Formula & Symmetry & System & Functional & Remark & Result \\
\hline
Pd3Bi2S2 & C2/m & r2SCAN-optimized geometry, lattice parameters a > b > c & r2SCAN with spin–orbit coupling + Boltzmann transport with a constant mean free path & the same calculation in r2SCAN missed its lab check; so anisotropic that a polycrystal's value can lie far from the mean & direction-averaged initial slope dρ_H/dB of the ordinary Hall resistivity at 295 K (negative if electron-like) -2.04 ×10⁻¹⁰ m³/C \\
pseudomorphic Mo/Ir(111) & - & - & r2SCAN+rVV10 & this method missed its lab check on wetting & ΔE_f (ML 1) per atom vs. unstrained bulk metal, negative for wetting 0.00 eV; layer-resolved formation energy per atom, ML 2, relative to unstrained bulk metal 0.34 eV; layer-resolved formation energy per atom, ML 3, relative to unstrained bulk metal 0.40 eV; change in surface energy on adding the first monolayer, relative to the bulk metal -0.01 J/m²; binding energy per atom of the first monolayer relative to free atoms (positive = bound) 5.99 eV; energy change per atom on swapping the first monolayer with the substrate's outermost layer -0.89 eV \\
substitutional F at the O site in a-InGaZnO with In:Ga:Zn = 2:1:3 & - & O site originally coordinated by two Zn (1.98, 2.02 Å) and two In (2.07, 2.23 Å), Fermi level at the CBM, relative to ½F2 and ½O2 & r2SCAN & a learned potential made the glass; not checked against measurements; one site in one model & E_f (q = +1) -0.98 eV \\
O interstitial in 1:1:4 (In:Ga:Zn) amorphous In-Ga-Zn oxide & - & peroxide dumbbell when relaxed at charge 0, O–Zn 2.00 Å and O–In 2.23 Å at one end, O–Zn 1.97/1.98 Å at the other & HISS & a learned potential made the glass; not checked against measurements, and a related check on crystals missed; one site in one model; includes a lasting rearrangement of the glass & (2-/0) level's depth below the conduction band minimum 1.50 eV; (2-/0) level relative to the valence band maximum 1.79 eV \\
MoSi2 & I4/mmm & free-standing [110] NW (diameter 1.65 nm), Mo24Si48 per period, 72 atoms in total & r2SCAN & - & density of states at the Fermi level 0.362 states/(eV atom) \\
gaseous RuH(C2H5)(NH2)Cp(CO) & - & - & ωB97X-D3(BJ) & - & net dipole moment 2.44 D \\
adsorbate-free Ta(110) & - & surface Ta atom (bonded to 10 Ta, and to 2 C and Ru of the adsorbate; 0.1 Å above the adsorbate-free surface's top heavy atom) beside the adsorbed product of the step Ru(dmbd)(CO)3 → Ru(dmbd)(CO)2* + CO* (dmbd = 2,3-dimethylbutadiene), 0.81 nm⁻² coverage & PBEsol ΔSCF on r2SCAN+rVV10 geometries & its lab check passed, but had no case like this; the product may have lower forms & Ta 4f7/2 core-level binding energy relative to E_F (calibrated against one experimental peak) 22.22 eV; ΔBE(Ta 4f7/2) vs. the substrate peak 0.66 eV \\
bare TiN (100) substrate & - & C atom (bonded to 2 H, O and C) of intact adsorbed SiMe3(OEt), 0.86 nm⁻² coverage & PBEsol ΔSCF on r2SCAN+rVV10 geometries & not checked against measurements; the hole is probably overscreened in this small cell & core-level C 1s binding-energy shift (relative to C bonded to 2 H, O and C in gaseous SiMe3(OEt), after adding the adsorbate-free surface's work function) -1.34 eV \\
R3m InGaZnO4 with 11.1% of the Zn atoms replaced by Be (1.4×10²¹ cm⁻³) & - & non-SOC calculation, crystal with distinct Ga and Zn layers, ordered array of charge-neutral dopants, undoped lattice constants from r2SCAN & TASK on r2SCAN geometries & not checked against measurements & conduction electron group velocity as a fraction of the undoped band's at the filling level for one electron per dopant atom, corrected for folding by the dopant superlattice 0.98; spectral weight of the unfolded conduction band at the level corresponding to one electron per dopant 98 %; beryllium admixture in the conduction band at the level reached if each dopant gave one electron 0.3 %; wavefunction weight of the undoped conduction band on the replaced atom, at the nominal Fermi level for one electron per impurity atom 0.8 % \\
(111)-oriented silicon passivated with one hydrogen atom on each topmost atom & - & ordered monolayer of the alkene C14H25F3 (Si-H* + R-CH=CH2 → Si-CH2CH2R*, R = 12,12,12-trifluorododecyl), surface density 3.13 molecules per nm², 2 in each cell & BEEF-vdW on rev-vdW-DF2 geometries & not checked against measurements & energy change per molecule on reaction of the gas with the uncoated surface (negative if energy is released) -1.97 eV \\
a-SiO2 with an OH site density of 4.1 sites/nm² & - & reaction [C2H3O2]* + MoOF4 → F* + [C2H3O2]MoOF3 at a full inhibitor layer of acetic acid (bound by AcOH + OH* → C2H3O2* + H2O; 3.4 per nm²), less one molecule per cell,, 1.45 nm² surface unit cell, gas-phase pressure of 10 Pa & transition-state theory on optB88-vdW//r2SCAN+rVV10 & not checked against measurements; one patch of a glass that a learned potential made; the slab has a lower form; with estimated vibrations & E_A (Arrhenius) for volatile product desorption at 400 °C 1.02 eV; common logarithm of k_des in s⁻¹ for the volatile product at 400 °C 11.7 \\
4H-SiC & - & Cl at the C position complexed with a vacancy on the C sublattice, 4H polytype, charge +2, spin 1/2, on the quasi-cubic site of C and the quasi-cubic site of C, about C1 symmetry, nucleus: Cl with 3 Si at 2.23 to 2.29 Å, part of the defect, 3.59 Å from the atom with the most spin & DD-PBE0 on HSE06 geometries & - & quadrupolar coupling constant C_Q of chlorine-35 21.5 MHz; atomic spin population (Voronoi partitioning) -0.003 electrons \\
amorphous In-Ga-Zn oxide (In:Ga:Zn = 1:2:1) & - & O atom (bonded to 1 In and 2 Ga; 3.26 Å from the defect) at an O vacancy (charge 0; the missing O was bonded to 1 In, 2 Ga and 1 Zn; nearest metals Ga at 1.6 Å, In at 1.6 Å, Zn at 1.9 Å, Ga at 3.2 Å and Ga at 3.2 Å) & LAK on r2SCAN geometries & such values missed their lab check; a learned potential made the glass; includes a lasting rearrangement of the glass & ¹⁷O NMR quadrupolar coupling parameter C_Q 5.23 MHz \\
Fe + Cd system (two neutral atoms in free space) & - & collision treated classically, repulsive wall only, lowest state found, as a function of relative translational energy & scalar-relativistic LDA & not checked against measurements & momentum transfer cross-section σ_mt at a collision energy of 100 eV 4.23 Å²; momentum transfer cross-section σ_mt at a collision energy of 300 eV 2.60 Å²; momentum transfer cross-section σ_mt at a collision energy of 1000 eV 1.41 Å²; momentum transfer cross-section σ_mt at a collision energy of 3000 eV 0.761 Å² \\
α-Al2O3 & - & P at the Al position, most stable configuration of each charge state & HSE06 & the supercell may bias an open shell's anisotropy; not checked against measurements & P_min (q = -1, E_F at VBM), lowest principal value of the elastic dipole tensor P_ij (P > 0 for expansion) 8.2 eV; middle of the three eigenvalues of the elastic dipole P, charge state q = -1, Fermi level pinned at the VBM, P > 0 for expansion 21.3 eV; highest elastic dipole principal value for the defect with charge -1, Fermi level at the top of the valence band (expansion positive) 21.3 eV \\
scandium-doped wurtzite AlN (50% of cation sites) with dopants only in alternate basal planes & - & monodomain state, Al24Sc24N48 cell at its equilibrium lattice parameters & LDA & functionals disagree widely & piezoelectric modulus e33 2.40 C/m2 \\